When ilmenite NaBiO3 (R-3) is calculated with PBE, the calculated least direct gap is 1.27 eV.
When B2 MoAl is calculated with PBE, the net magnetic moment is 0.00 μB/atom.
When SrSi2 (P4332) is calculated with a learned potential, the height above the crystal of the lowest other structure that a search finds, as a learned potential, and not DFT, relaxes both is 1 meV per atom.
We ran r2SCAN+rVV10 on Cu$_2$TaS$_4$ (I$\bar{4}$2m, tetragonal) and found that its volume is 21.3 Å³/atom.
We ran PBE on AgMo$_6$Te$_6$ (C2/m, monoclinic) and found that its formation energy is -0.22 eV/atom.
When CaSb$_2$O$_4$ (C2/m, monoclinic) is calculated with r2SCAN+rVV10, the volume is 16.4 Å³/atom.
When Na$_2$LiAuS$_2$ (Ibam, orthorhombic) is calculated with r2SCAN, the calculated band gap is 2.87 eV.
When ZrTi$_2$ (P6$_3$/mmc, hexagonal) is calculated with PBE, the largest atomic moment is 0.77 μB, the magnetisation is 0.22 T, the size of the spin polarisation at Fermi level is 18 % and the lead of parallel spins over the best other order is 1.2 meV per magnetic atom.
When Lu$_3$O$_4$Cl (R$\bar{3}$m, rhombohedral) is calculated with HSE06, the calculated least direct gap is 5.18 eV and the density is 8.54 g/cm³.
When K3Sc3Zr2O10 (Cmcm) is calculated with r2SCAN+rVV10, the density is 3.57 g/cm³, the energy above competing phases is 25 meV/atom and the cohesive energy is 6.42 eV/atom.
We ran r2SCAN on UNpTi (P$\bar{6}$m2, hexagonal) and found that its largest atomic moment is 2.04 μB, its magnetisation is 0.00 T and its size of the spin polarisation at Fermi level is 0.0 %.
When Pt$_8$Si$_3$ (I4/mmm, tetragonal) is calculated with r2SCAN, the formation energy is -0.65 eV/atom.
When NaGdTe$_2$ (R$\bar{3}$m, rhombohedral) is calculated with r2SCAN, the net magnetic moment is 0.00 μB/atom.
When ZrSnSe$_4$ (Imm2, orthorhombic) is calculated with optB86b-vdW, the volume is 26.1 Å³/atom.
When Sr$_3$Mn$_4$Ni$_2$P$_6$ (I4/mmm, tetragonal) is calculated with r2SCAN, the density is 4.64 g/cm³, the cohesive energy is 4.14 eV/atom and the states at Fermi level is 0.25 per eV per atom.
When Ba2 Ce1 F8 (I4/mmm, No. 139) is calculated with r2SCAN, the net magnetic moment is 0.00 μB/atom.
We ran r2SCAN on Zr$_3$Ti$_2$SiAs$_2$ (Cmcm, orthorhombic) and found that its net magnetic moment is 0.00 μB/atom.
When VGeSi (Pnma, orthorhombic) is calculated with PBE, the calculated band gap is 0.00 eV.
When Na$_2$TiS$_3$ (C2/m, monoclinic) is calculated with HSE06, the calculated least direct gap is 2.29 eV and the density is 2.70 g/cm³.
When half-Heusler FeTiTe is calculated with HSE06, the calculated least direct gap is 2.64 eV.
We ran PBE on HoTaOs$_2$ (Fm$\bar{3}$m, cubic) (remark: 4f moments left out) and found that its net magnetic moment is 0.00 μB/atom.
We ran r2SCAN+rVV10 on squaric acid (C$_4$H$_2$O$_4$) and found that its calculated band gap is 3.06 eV.
When PbMg2Cl6 (P-31m) is calculated with r2SCAN+rVV10, the share of Pb s in the valence edge is 20 %.
When CoThBr$_6$ (R3, rhombohedral) is calculated with r2SCAN+U, the formation energy is -1.47 eV/atom.
When RaZrS$_3$ (Pm$\bar{3}$m, cubic) is calculated with r2SCAN, the electronic permittivity by r2SCAN is 8.48.
We ran r2SCAN+U on Na$_4$FeO$_5$ (P$\bar{1}$, triclinic) and found that its mass that the first step gives off as O2 is 7.0 %.
We ran r2SCAN+U on Ba$_2$Ni$_3$Te$_2$O$_{12}$ (R3, rhombohedral) and found that its density is 5.42 g/cm³.
We ran r2SCAN on Ag$_3$BO$_3$-II (R$\bar{3}$c, rhombohedral) and found that its net magnetic moment is 0.00 μB/atom.
When NbOBrF$_2$ (Cm, monoclinic) is calculated with r2SCAN+rVV10, the formation energy is -2.62 eV/atom.
We ran r2SCAN on NaFe$_2$VN$_4$ (Pmn2$_1$, orthorhombic) and found that its formation energy is -0.47 eV/atom.
We ran r2SCAN on LiAlSe2 (I-42d) and found that its net magnetic moment is 0.00 μB/atom.
When NiO (Fm-3m) is calculated with r2SCAN+U+rVV10, the density is 6.84 g/cm³ and the energy above competing phases is -157 meV/atom. In experiments on it, the density is 6.67 g/cm³ (cubic, 298 K).